crystal & case & theory & remark & relative enthalpy at 298 K (vs. separated reactants) [kJ/mol] \\
\hline
reactant complex of the gas-phase oxidative addition RhCp + NH3 → RhH(NH2)Cp & in the S = 1 spin state & PBE0-D3(BJ)//ωB97X-D3(BJ) & not checked against measurements & -105.4 \\